First-principles data

cubic ZnTe (110) deposited on tetragonal AlInAs2 (100) [zincblende (110)] | r2SCAN+rVV10 with dielectric-dependent hybrid r2SCAN band edges (remark: not checked against measurements) | valence offset (film less substrate) -0.08 eV | conduction offset (film less substrate) 0.63 eV
tetragonal AgInS2 (101) deposited on tetragonal CuGaSe2 (101), coincidence cell 2 | r2SCAN+rVV10 (remark: not checked against measurements) | valence offset (film less substrate) -0.75 eV | conduction offset (film less substrate) -0.53 eV